Compound; Space group; Theory; Enthalpy of formation [eV atom⁻¹]
Ca3 Ni4 Si4; I-43m; DFT (r2SCAN); -0.61
KFe4(PO4)3; P21/c; r2SCAN+U; -2.21
Au5 Bi1 Mg4; P4/mmm; DFT (r2SCAN); -0.46
Ba1 Ga1 Ni1 Sr1; R3m; r2SCAN+rVV10; -0.24
ordered W₀.₅Mo₀.₅Al; P4mm; DFT (r2SCAN); -0.18
Pd1 Sb2 Th6; P-62m; r2SCAN+rVV10; -0.67
Ni1 Rh1 Sr2; Amm2; DFT (r2SCAN); -0.14
Co1 Fe1 Nb4; I422; DFT (r2SCAN); 0.00